DFT results

| crystal | space group | system | method | remark | ΔEf [eV] | observed |
|---|---|---|---|---|---|---|
| LiNbO3-type LiTaO3 | - | neutral vacant oxygen site (Va(O)), 40-atom cell, from the pure elements | r2SCAN | - | 6.9 | - |
| Pt | - | neutral vacancy (Va(Pt)), 27-atom cell, from the pure elements | r2SCAN | doubtful | 0.6 | Pt (Fm-3m): vacancy formation energy = 1.51 eV (monovacancy formation enthalpy) |
| VTa2NbC4 | Pmm2, #25 | neutral vacant vanadium site (Va(V)), 32-atom cell, from the pure elements | LDA | doubtful: it includes the strain energy of another functional's geometry | 4.4 | - |
| CdHgTe2 | P3m1 | neutral Te vacancy (next to 3 Cd and 1 Hg), 36-atom cell, from the pure elements | PET-OMat-S (machine-learned potential) | - | 1.5 | - |
| TiVO4 | Cmmm | neutral O vacancy (next to 2 Ti and 1 V), 24-atom cell, from the pure elements | PBEsol | - | 4.3 | - |
| Co4NiSi10 | C2/m, #12 | neutral native silicon interstitial (Si(i)), 45-atom cell, from the pure elements | MACE-MPA-0 (machine-learned potential) | - | 3.2 | - |
| MgZnSe2 | P3m1 | neutral Zn vacancy, 36-atom cell, from the pure elements | PET-OMat-S+D3(BJ) (machine-learned potential) | - | 3.4 | - |
| PbSnS2 | Amm2, #38 | neutral antisite sulfur on the lead sublattice (S(Pb)), 24-atom cell, from the pure elements | PBEsol | doubtful | 2.6 | - |